1. Ge<sub>5</sub>Te<sub>2</sub> (P-4m2): r2SCAN+D4 ρ 5.36 g cm⁻³, DOS at E<sub>F</sub> 0.10 per eV per atom
2. Sr2GaTaO6 (I4/m): PBEsol ρ 7.12 g cm⁻³
3. Na<sub>2</sub>TaNbS<sub>4</sub> (P-6m2): r2SCAN ρ 5.26 g cm⁻³, formation energy with respect to competing phases 8 meV/atom, E<sub>coh</sub> per atom 4.94 eV/atom
4. LiV<sub>3</sub>Os<sub>4</sub> (Im-3m): r2SCAN ρ 14.52 g cm⁻³, E<sub>coh</sub> per atom 6.24 eV/atom, DOS at E<sub>F</sub> 0.415 per eV per atom
5. PN2H (P212121): r2SCAN+rVV10 ρ 2.63 g cm⁻³, E<sub>coh</sub> per atom 4.39 eV/atom
6. BaCu<sub>2</sub>O<sub>4</sub> (I4<sub>1</sub>/a): r2SCAN ρ 5.87 g cm⁻³, formation energy with respect to competing phases 42 meV/atom, E<sub>coh</sub> per atom 4.43 eV/atom
7. CaHg<sub>3</sub> (Pm-3m): r2SCAN ρ 10.66 g cm⁻³, formation energy with respect to competing phases 30 meV/atom, E<sub>coh</sub> per atom 1.27 eV/atom, DOS at E<sub>F</sub> 0.48 per eV per atom
8. MgIn<sub>2</sub>Se<sub>4</sub> (P-1): r2SCAN ρ 4.82 g cm⁻³, formation energy with respect to competing phases -20 meV/atom, E<sub>coh</sub> per atom 3.31 eV/atom
9. CsHg<sub>4</sub>P<sub>3</sub> (P4/mmm): r2SCAN ρ 7.98 g cm⁻³, formation energy with respect to competing phases 311 meV/atom, E<sub>coh</sub> per atom 1.52 eV/atom, DOS at E<sub>F</sub> 0.22 per eV per atom
10. K<sub>2</sub>PdH<sub>4</sub> (I4/mmm): rev-vdW-DF2 ρ 2.45 g cm⁻³, formation energy with respect to competing phases -27 meV/atom
11. Li<sub>2</sub>Sr<sub>2</sub>H<sub>5</sub>Cl (P4mm): r2SCAN ρ 2.63 g cm⁻³, formation energy with respect to competing phases 85 meV/atom, E<sub>coh</sub> per atom 2.83 eV/atom
12. Cs<sub>3</sub>Sb<sub>2</sub>I<sub>6</sub>Cl<sub>3</sub> (P3m1): r2SCAN+rVV10 ρ 4.23 g cm⁻³, E<sub>coh</sub> per atom 2.71 eV/atom